Computed values

compound  case  method  remark  top optical phonon [cm⁻¹]
A15 IrMo₃  at 7.5 GPa  HSEsol  without LO-TO splitting  249